Task: estimate the GGA-PBE result for ordered Ba0.5Sr0.5ZrO3 (Pmm2, No. 25) (remark: doubtful).
Answer: mh* (harmonic average over directions) 1.254 m₀

Q: What does GGA-PBE give for orthorhombic LaO3Sc (Pnma, No. 62) ((001) biaxial strain, ε = +2%)?
A: The mh* (harmonic average over directions) is 1.593 m₀.

Task: estimate the rev-vdW-DF2 result for Na4Br3Cl (Pm-3m) (at 1 GPa).
Answer: mh* (harmonic average over directions) 0.986 m₀

Task: estimate the DFT-LDA result for Ga2S2Te (I41md) (+1.6% biaxial strain in the (001) plane) (remark: doubtful).
Answer: mh* (harmonic average over directions) 1.737 m₀

Q: What does GGA-PBE give for ILaO (P4/nmm, No. 129) (remark: doubtful)?
A: The mh* (harmonic average over directions) is 0.754 m₀.

Task: estimate the GGA-PBEsol result for ordered GaP0.5As0.5 (Cm, No. 8) ((100) biaxial strain, ε = -1%).
Answer: mh* (harmonic average over directions) 0.161 m₀, strain energy per atom 2.448 meV/atom and average in-plane stress (tensile positive) -1.719 GPa

Q: What does RPBE give for an atomically thin sheet of PbS2Sn (-0.75% equibiaxial in-plane strain)?
A: The mh* (harmonic average over directions) is 0.304 m₀.

Task: estimate the DFT-LDA result for ordered InSe0.75S0.25 (P3m1, No. 156) (remark: doubtful: the gap is so narrow that the bands may be inverted).
Answer: mh* (harmonic average over directions) 0.086 m₀

Task: estimate the GGA-PBEsol result for BaHfO6SnSr (P42/mmc, No. 131) ((001) biaxial strain, ε = -1.5%) (remark: doubtful).
Answer: mh* (harmonic average over directions) 1.099 m₀

Q: What does GGA-PBE give for a sheet of TeO2 (remark: doubtful)?
A: The mh* (harmonic average over directions) is 0.629 m₀.

Q: What does DFT-LDA give for Al3GaIn2N6 (P3m1, No. 156)?
A: The mh* (harmonic average over directions) is 0.544 m₀.

Q: What does PBE+D3(BJ) give for ordered Sn0.5Ge2Si0.5N4 (Pm, No. 6) (uniaxial strain ∥ [100]: -2.4%) (remark: doubtful)?
A: The mh* (harmonic average over directions) is 1.966 m₀.